B3LYP-D4/C-PCM with no outer waters gives [Pb(H$_3$SiO$_4$)$_2$(H$_2$O)$_2$] in aqueous solution (distorted seesaw, singlet, ligand bound by 2 O, protonated at O ×6; ligand, in any protonation state: silicate) a shortest lead–ligand oxygen bond distance of 2.261 Å, a longest Pb–O(ligand) bond length of 2.306 Å, a shortest Pb–O$_w$ bond distance of 2.632 Å and a Pb–H2O bond length (max) of 2.826 Å.